First-principles data

formula, symmetry, case, method, remark, result
3C-SiC (F-43m) with Mn on 3.12% of the C sites (1.5×10²¹ cm⁻³), -, "periodic array of neutral dopants, at the undoped r2SCAN lattice, site symmetry m, no spin-orbit coupling", TASK on r2SCAN geometries, "not checked against measurements; another form is close in energy, and other methods may prefer it", "theoretical mean position of the lowest impurity band in the majority spin channel within the gap above E_VBM 0.66 eV; theoretical lower edge of the lowest majority-spin in-gap impurity band relative to the VBM 0.44 eV; theoretical lowest spin-majority gap impurity band, upper edge above the VBM 0.85 eV; electron filling of the lowest-lying majority-spin impurity band within the bandgap 100 %; share on Mn of the lowest majority-spin impurity band in the gap 69 %; Mn-neighbor fraction of the lowest majority-spin IB in the gap 5 %"
one H2 molecule on free-standing graphene with a four-atom hole (one C and its three neighbours), -, at the transition state for passing through, rev-vdW-DF2 on r2SCAN+rVV10 geometries, the spin state depends on the k-mesh, net spin moment 0.01 Bohr magnetons
amorphous In-Ga-O with In:Ga = 1:5, -, "Ga atom (bonded to 4 O at 1.82 to 1.96 Å), melt-quench model no. 5, without defects", DFT-r2SCAN, such values missed their lab check; a learned potential made the glass, ⁷¹Ga quadrupolar coupling constant C_Q 20.2 MHz; electric field gradient asymmetry parameter 0.58
Br-terminated Si(100)-(2×1) (one Br per dimer atom), -, "one impact of a neutral 25 eV Ne atom, normal-incidence trajectory, lateral offset 0.93 Å from Br (2.1 Å above top) and 0.70 Å from Si (at top), T = 0 K", r2SCAN molecular dynamics, "one trajectory, not a mean", "final KE of the retained atoms (t = 616 fs) 3.40 eV; change in potential energy ΔU at the end of the trajectory, t = 616 fs 7.46 eV; time-integrated power lost through damping to the surrounding solid at the end of the 616 fs trajectory 7.80 eV"
diffusion of the interstitial C along the Σ11 (113)[1-10] symmetric tilt grain boundary in fluorite NiSi2, -, -, DFT-PBEsol, not checked against measurements; some host atoms leave their sites in the lowest form, "migration barrier along [1-10] 1.49 eV; migration barrier along [33-2] 1.79 eV; lowest-direction migration energy relative to bulk 1.00 eV; migration barrier in the easiest direction minus the bulk's, plus the segregation energy -1.04 eV"
cubic Y2O3, Ia-3, "N_O, net magnetization 0 μB (q = +1), 1 μB (q = 0)", DD-r2SCAN, one charge is never the lowest (negative U); the spin is unsure; a lower electronic state was found; the host also self-traps holes; such values missed their lab check, vertical optical transition energy for hole ionization at q = +1 6.53 eV
wurtzite AlN, P63mc, "Pd on Al's site, charge -1, spin 1, about Cs symmetry, nucleus: Al with 4 N at 1.85 to 1.91 Å, 3.09 Å from the atom with the most spin, mean of 2 alike", PBEsol on HSE06 geometries, the isotropic part lacks core polarization, isotropic ²⁷Al HFCC -2.88 MHz; ²⁷Al anisotropic hyperfine constant b (A∥ = a + 2b) 0.38 MHz
α-Al2O3, R-3c, "Ca on Al's site next to a vacancy of O, charge +2, spin 1/2, about C1 symmetry, nucleus: O with 4 Al at 1.87 to 2.01 Å, 2.52 Å from the atom with the most spin", DFT-HSE06, -, p contribution to the site's PAW-sphere spin magnetisation 0.091 electrons
TS3 structure for aqueous NH2O⁻ cleavage of the Si-Si bond of the silicon cluster model SiH(SiH3)F-SiH3, -, "3 further explicit waters, etchant at 1 mol/L, associative path; at this point: Si-O forms", B3LYP-D4/C-PCM, -, "Si–Si distance to the leaving group 5.293 Å; magnitude of the imaginary vibrational frequency 51 cm-1; r(Si–O, forming) 3.348 Å; attack angle relative to the bond to the leaving group 40 deg"
Si solute at the bcc W Σ13 (431)[-111] STGB, -, 0.98 solute atoms/nm², DFT-r2SCAN, this method missed its lab check, "segregation energy at the most stable site, relative to the most stable site in bulk W (negative = bound) -1.21 eV"
an O vacancy with added F near the interface of amorphous SiO2 on amorphous InGaZnO4, -, 0.1 Å into the amorphous SiO2 from interface 2, DFT-HSE06, one site in one model; a nearby site is lower; a lower state of another sort isn't counted; not checked against measurements, "E_B, positive when bound, relative to interstitial F 3.8 Å deep in amorphous SiO2, E_F = E_VBM of amorphous InGaZnO4 4.15 eV; binding energy (positive if bound) relative to interstitial F 3.8 Å into the amorphous SiO2, Fermi level at mid-gap of amorphous InGaZnO4 4.15 eV"
bare GaN(10-10) surface, -, "ordered monolayer of the carboxylic acid C7H6O2 (R-COOH → RCOO* + H*, R = phenyl, H* on a surface anion)", BEEF-vdW on rev-vdW-DF2 geometries, this kind of calculation missed its lab check, "surface coverage that minimizes the energy per molecule (out of 2.43, 3.04 and 4.06) 3.04 molecules/nm²"